Computed values

When Hf3CrAl3Ge2 (space group P-62m) is calculated with DFT (r2SCAN), the average atomic basin volume of hafnium from Bader analysis is 15.6 Å^3, the average atomic basin volume of chromium from Bader analysis is 21.7 Å^3, the average atomic basin volume of aluminum from Bader analysis is 11.0 Å^3 and the average atomic basin volume of germanium from Bader analysis is 25.4 Å^3. We ran DFT (r2SCAN) on dititanium monoxide (Ti2O) (space group Pnnm, orthorhombic) and found that its average atomic basin volume of titanium from Bader analysis is 13.2 Å^3 and its average atomic basin volume of oxygen from Bader analysis is 9.8 Å^3. When RbCuPdF5 (space group Pnma, orthorhombic) is calculated with r2SCAN+U, the average atomic basin volume of rubidium from Bader analysis is 24.8 Å^3, the average atomic basin volume of copper from Bader analysis is 8.8 Å^3, the average atomic basin volume of palladium from Bader analysis is 17.4 Å^3 and the average atomic basin volume of fluorine from Bader analysis is 13.8 Å^3. We ran DFT (r2SCAN) on ZrMo2O8 (space group Pmn21) and found that its average atomic basin volume of zirconium from Bader analysis is 10.2 Å^3, its average atomic basin volume of molybdenum from Bader analysis is 11.0 Å^3 and its average atomic basin volume of oxygen from Bader analysis is 18.0 Å^3.